Computed values

reaction SF5Cl(g) → SF4Cl(g) + F(g) by B2GP-PLYP-D3(BJ)//ωB97X-D3(BJ) (remark: not checked against measurements) → bond dissociation energy at 0 K 3.81 eV
amorphous InGaZnO4 of low density (4.75 g/cm³), Zn atom (bonded to 4 O; 3.70 Å from the defect) at interstitial H (charge -1; as a hydroxyl; nearest metals Ga at 2.5 Å, Zn at 2.5 Å, Ga at 2.9 Å, Zn at 2.9 Å and Zn at 3.2 Å) by LAK on r²SCAN geometries (remark: such values missed their lab check; a learned potential made the glass; metals trap two of the electrons, and in HSE06 such forms are almost never as stable as charge +1; includes a lasting rearrangement of the glass) → quadrupole coupling C_Q of ⁶⁷Zn 37.6 MHz
Pca2₁ ZrO2 with 12.5% Al on cation sites and 6.25% F on anion sites, stress-free, one quasi-random Zr28Al4O60F4 cell by PBEsol (remark: not checked against measurements; the polar phase is strongly distorted; a more distorted form of the stress-free polar phase is lower) → lattice constant a 5.298 Å, lattice constant b 5.001 Å, lattice constant c 5.060 Å
gas-phase reaction AgEt → AgH + C2H4 by PBE0-D3(BJ) (remark: not checked against measurements) → reaction enthalpy at 298 K 99.9 kJ/mol, reaction entropy at 298 K and 1 bar 127 J/(mol K)
first transition state in the aqueous cleavage of the Si-N bond of Si(NH2)2F-NHSiH3 (a cluster model of silicon nitride) by water, no further explicit waters, etchant at 1 mol/L, associative path; at this point: Si-O forms and H transfer by ωB97M-V/SMD//B3LYP-D4 → Si-N Wiberg bond order (bond to the leaving group) 0.79, intrinsic atomic orbital charge on the central Si 1.84 e, intrinsic atomic orbital charge on the leaving N -1.19 e, Si-O Wiberg bond order (forming bond) 0.25
sinoite (Si2N2O), B substituting for Si, charge 0, spin 1/2, about C1 symmetry by PBEsol on HSE06 geometries → net spin on all the B atoms -0.01 electrons, net spin on all the N atoms 0.86 electrons, net spin on all the O atoms 0.14 electrons, net spin on all the Si atoms 0.01 electrons
the reaction Ti(NH)Br4* → Ti(NH)Br3* + Br* on N/Ti-terminated TiN(100) by harmonic transition-state theory on optB88-vdW//rev-vdW-DF2 (remark: the same calculation in rev-vdW-DF2 missed its lab check on barriers) → log10 of the forward rate constant in s⁻¹ (200 °C) 8.7, log10 of the forward rate constant in s⁻¹ (300 °C) 9.4, log10 of the forward rate constant in s⁻¹ (400 °C) 9.8, log10 of the backward rate constant in s⁻¹ (300 °C, per site at unit coverages) 1.3
amorphous In-Ga-O with In:Ga = 1:2, In atom (with a share of the trapped electrons; neighbours O at 2.13, 2.15 and 2.36 Å; nearest metal Ga at 2.79 Å; 1.96 Å from the defect) at an O vacancy holding one H (charge -1; as H on metal; the missing O was bonded to 2 In and 1 Ga; nearest metals Ga at 1.5 Å, In at 2.0 Å, In at 2.4 Å, Ga at 3.0 Å and Ga at 3.4 Å) by LAK ΔSCF on r²SCAN geometries (remark: not checked against measurements; a learned potential made the glass; metals trap two of the electrons, and in HSE06 such forms are almost never as stable as charge +1; without the cell's charged background, about 0.2 eV higher per unit of positive charge) → core-level In 3d binding-energy shift (relative to its element's mean in the defect-free film) -0.72 eV
bare TiSi2 (001) substrate (C54 phase), O atom (bonded to C, and to Ti of the surface) of intact adsorbed CoCp(CO)2, coverage 0.64 per nm² by r²SCAN ΔSCF on r²SCAN+rVV10 geometries (remark: not checked against measurements; the thin slab distorts; the surface is metastable, as it has a lower form; at best metastable, as a reacted form is lower; a bond of the surface opens) → core-level O 1s binding-energy shift (relative to O bonded to C in gaseous CoCp(CO)2, after adding the adsorbate-free surface's work function) -3.68 eV, initial-state part of the O 1s shift (relative to O bonded to C in gaseous CoCp(CO)2, after adding the adsorbate-free surface's work function) -0.64 eV, final-state (screening) part of the O 1s shift (relative to O bonded to C in gaseous CoCp(CO)2, after adding the adsorbate-free surface's work function) -3.04 eV
Cu in Fm-3m, cleavage through a sheet of Fe on Cu sites in the (111) plane, 4.52 Fe per nm² or 1 per 4 primitive cells of the plane, neutral cell, cut between atomic planes 2.06 Å apart by r2SCAN (remark: not checked against measurements) → relaxed work of separation (both faces together) 3.17 J/m²
tetragonal Mg2Ir5SiB2 in P4/mbm, r2SCAN structure by r²SCAN+SOC + Boltzmann transport with a constant mean free path (remark: the same calculation in r2SCAN missed its lab check; the mean Hall coefficient's sign depends on the scattering that is assumed; so anisotropic that a polycrystal's value can lie far from the mean) → apparent carrier density from the size of the mean Hall coefficient at 295 K 5.44 ×10²² cm⁻³, Hall mobility at 295 K per nm of mean free path 0.399 cm²/(V s)
argutite (GeO2), defect pair of F substituting for O and a vacant O site, in its lowest form at each charge by DD-r²SCAN (remark: not checked against measurements) → relaxation volume (charge 0) 8.5 Å³